DFT results

At the TM level, NiRh3 (R-3m, no. 166) shows a magnetization M of 0.21 μ_B/atom. According to DFT-r2SCAN, Ga2NiRh3 (P-3m1, no. 164) (ε_[1-100] = -1%, uniaxial) has a magnetization M of 0.30 μ_B/atom. According to DFT-PBEsol, PdCo2V4Mn (I4/mmm, no. 139) has a magnetization M of 0.59 μ_B/atom. At the HSE03 level, Ba2MnO3 (P-3m1) (at 16 GPa) shows a magnetization M of 0.83 μ_B/atom. At the DFT-PBEsol level, VLuNO (P4/mmm, no. 123) (biaxial ε_∥ = +3%, (001) plane) shows a magnetization M of 0.00 μ_B/atom. According to PBEsol+U, V2MnBaK2O8 (P-3m1, no. 164) (+2% (11-20) biaxial strain, out-of-plane dimension fixed) has a magnetization M of 0.36 μ_B/atom. According to DFT-HSE06, Cu5NiRh4 (P3m1, no. 156) (+1% (0001) biaxial strain, out-of-plane dimension fixed) has a magnetization M of 0.21 μ_B/atom. According to DFT (LDA), C20H16Br4FeS8Se8 (P-1) has a magnetization M of 0.08 μ_B/atom. At the r²SCAN+rVV10 level, MnRhCl6 (C2) (spins up-up-down) shows a magnetization M of 0.17 μ_B/atom. According to DFT-r2SCAN, IrLaBa2O6 (C2/m, no. 12) (+1% (001) biaxial strain, out-of-plane dimension fixed) has a magnetization M of 0.20 μ_B/atom. At the DFT (LDA) level, AlNiTi (P63/mmc, no. 194) (lattice fixed to that of TiPdAl) shows a magnetization M of 0.00 μ_B/atom. According to r²SCAN+rVV10, Fe2PtAl3 (P4/mmm) (+2% uniaxial strain along [100]) has a magnetization M of 0.10 μ_B/atom. At the DFT-PBEsol level, RbSbV2O6 (I-42m) (at 6 GPa) shows a magnetization M of 0.03 μ_B/atom. According to DFT-r2SCAN, Ga4Co3Pt (R3, no. 146) (ferromagnetically ordered) has a magnetization M of 0.37 μ_B/atom. At the DFT-PBEsol level, YMn2Co2 (I4/mmm) (-1% biaxial strain in the (110) plane) (remark: doubtful) shows a magnetization M of 0.00 μ_B/atom. According to PBEsol+U, K2H4CoS2O10 (P-1) has a magnetization M of 0.16 μ_B/atom. At the DFT-HSE06 level, CoFe3Si4 (R3, no. 146) (biaxial ε_∥ = +1.2%, (0001) plane) shows a magnetization M of 0.61 μ_B/atom. According to PBEsol+SOC, Pb5GaMn6Zr (P-6m2, no. 187) (remark: not the ground state) has a magnetization M of 1.46 μ_B/atom. According to DFT-PBEsol, Ir2RuCr (P4/mmm, no. 123) (lattice fixed to that of NbRuIr2) has a magnetization M of 0.22 μ_B/atom. At the PBEsol+SOC level, 1T-NiLi2O2 (up-up-down magnetic order) shows a magnetization M of 0.13 μ_B/atom. According to DFT-r2SCAN, Pt6CrV (P4/mmm, no. 123) (+1.5% (001) biaxial strain, out-of-plane dimension fixed) has a magnetization M of 0.53 μ_B/atom. At the PBEsol+SOC level, Pt9FeW2 (P4/mmm, no. 123) shows a magnetization M of 0.25 μ_B/atom. At the WC level, PtAlMn2 (P4/mmm, no. 123) (remark: not the ground state) shows a magnetization M of 1.66 μ_B/atom. At the DFT-HSE06 level, rutile NiO2 shows a magnetization M of 0.00 μ_B/atom. At the OFR2 level, alpha-O (C2/m, no. 12) (initially C2/m) shows a magnetization M of 1.00 μ_B/atom. According to DFT-PBEsol, AlGaIr2Mn2Ti2 (P-4m2, no. 115) (lattice fixed to that of Ti2Mn2Co2GaAl) has a magnetization M of 0.22 μ_B/atom. According to DFT (LDA), NbTa4CrSi6 (P2/m, no. 10) has a magnetization M of 0.18 μ_B/atom. At the DFT-PBEsol level, Fe5NbHf4 (P4/mmm, no. 123) (ferromagnetically ordered) shows a magnetization M of 0.10 μ_B/atom. According to DFT-r2SCAN, Al2NiCo3 (Cm, no. 8) has a magnetization M of 0.82 μ_B/atom. At the DFT-PBEsol level, Fe2Pt (Fd-3m) (spins tetrahedral) shows a magnetization M of 0.00 μ_B/atom. According to DFT-r2SCAN, Ni3Fe2Ge (P-3m1, no. 164) (remark: doubtful: the cells may differ in a second way, such as a distortion that only some of them made, so their differences needn't come from the stated change) has a magnetization M of 1.20 μ_B/atom. At the DFT-HSE06 level, GeCu2O4 (C2/c, no. 15) (biaxial ε_∥ = -1%, (110) plane) shows a magnetization M of 0.00 μ_B/atom.